Within HSE, a neutral Hf vacancy in HfPtPd2 (Cmcm) (32-atom cell) (remark: doubtful: the average over energy may be far from the value at the Fermi level itself, and can even change the other way) is found to have a DOS near E$_{F}$ (about ±0.4 eV) of 0.249 states/eV per atom. Within GGA-PBEsol, a neutral Mo vacancy in V2MoMn (P4/mmm) (32-atom cell) is found to have a DOS near E$_{F}$ (about ±0.4 eV) of 0.745 states/eV per atom. Within r²SCAN, TiAu$_{2}$ (I4/mmm) is found to have a DOS near E$_{F}$ (about ±0.4 eV) of 0.498 states/eV per atom, a DOS spin polarization near E$_{F}$ of 42.45 % and a largest local spin magnetic moment μ$_{spin}$ of 0.414 μ_B. VW3 (Immm) was studied in r²SCAN (remark: doubtful: the average over energy may be far from the value at the Fermi level itself, and can even change the other way), where its DOS near E$_{F}$ (about ±0.4 eV) equals 0.433 states/eV per atom.